Compound  Space group  Method  Refractive index  Birefringence
K2CoTe2  Ibam  PBEsol+U, of the electrons alone, at long wavelengths  2.381  0.537
BaPa2O6  P-3m1  r2SCAN, of the electrons alone, at long wavelengths  2.201  0.009